{"compound": "Rb2NaBa2BiI4", "space_group": "P2/m", "method": "r2SCAN", "crystal density [g/cc]": 4.07, "cohesive energy (E_coh) [eV per atom]": 2.99}
{"compound": "half-Heusler GdAuPb", "method": "r2SCAN", "crystal density [g/cc]": 11.65, "E_compound − E_competing phases [meV per atom]": -103, "cohesive energy (E_coh) [eV per atom]": 4.21, "electronic DOS g(EF) [per eV per atom]": 0.02}
{"compound": "NaMgI3", "space_group": "R-3", "method": "r2SCAN", "crystal density [g/cc]": 4.02, "E_compound − E_competing phases [meV per atom]": 33, "cohesive energy (E_coh) [eV per atom]": 2.61}
{"compound": "SrPtSi", "space_group": "P2_13", "method": "r2SCAN", "crystal density [g/cc]": 7.48, "cohesive energy (E_coh) [eV per atom]": 5.14, "electronic DOS g(EF) [per eV per atom]": 0.17}
{"compound": "PtHf2MoO6", "space_group": "Cmmm", "method": "r2SCAN", "crystal density [g/cc]": 9.84, "cohesive energy (E_coh) [eV per atom]": 6.41}
{"compound": "ScCu4Si", "space_group": "F-43m", "method": "r2SCAN", "crystal density [g/cc]": 6.76, "E_compound − E_competing phases [meV per atom]": 223, "cohesive energy (E_coh) [eV per atom]": 4.17, "electronic DOS g(EF) [per eV per atom]": 0.67}
{"compound": "EuNiSi3", "space_group": "I4mm", "method": "PBE", "crystal density [g/cc]": 5.95, "E_compound − E_competing phases [meV per atom]": -31, "cohesive energy (E_coh) [eV per atom]": 4.67, "electronic DOS g(EF) [per eV per atom]": 0.45}
{"compound": "Rb2OsO3", "space_group": "P6_3/m", "method": "r2SCAN", "crystal density [g/cc]": 4.68, "cohesive energy (E_coh) [eV per atom]": 4.45}
{"compound": "Ba3Ir4Sn4", "space_group": "I-43m", "method": "PBE", "crystal density [g/cc]": 9.63, "E_compound − E_competing phases [meV per atom]": -12, "cohesive energy (E_coh) [eV per atom]": 4.80, "electronic DOS g(EF) [per eV per atom]": 0.69}
{"compound": "AgFeCl6", "space_group": "P2_1/m", "method": "r2SCAN+U+rVV10", "crystal density [g/cc]": 3.41, "E_compound − E_competing phases [meV per atom]": 112}
{"compound": "KBaAu3Sb2", "space_group": "R-3m", "method": "r2SCAN+rVV10", "crystal density [g/cc]": 7.98, "E_compound − E_competing phases [meV per atom]": 44, "cohesive energy (E_coh) [eV per atom]": 3.49}
{"compound": "CaMn2Bi2", "space_group": "P-3m1", "method": "r2SCAN+rVV10", "crystal density [g/cc]": 6.82, "E_compound − E_competing phases [meV per atom]": 8, "cohesive energy (E_coh) [eV per atom]": 3.25}
{"compound": "Ga2ZrBr6", "space_group": "P-3", "method": "r2SCAN+rVV10", "crystal density [g/cc]": 4.21, "cohesive energy (E_coh) [eV per atom]": 3.44}
{"compound": "dinickel orthosilicate spinel", "method": "r2SCAN", "crystal density [g/cc]": 5.35, "E_compound − E_competing phases [meV per atom]": 4, "cohesive energy (E_coh) [eV per atom]": 5.58, "observed": "density = 5.35 g/cm³ (spinel, 298 K, X-ray)"}
{"compound": "SbPO2F4", "space_group": "P2_1", "method": "r2SCAN+D4", "crystal density [g/cc]": 3.64, "E_compound − E_competing phases [meV per atom]": -17}
{"compound": "CsMnBr3 (caesium manganese bromide)", "space_group": "Pm-3m", "method": "r2SCAN+U", "crystal density [g/cc]": 4.45, "E_compound − E_competing phases [meV per atom]": 31, "observed": "CsMnBr3 (CsNiCl3 type, P63/mmc): density = 4.33 g/cm³ (X-ray density)"}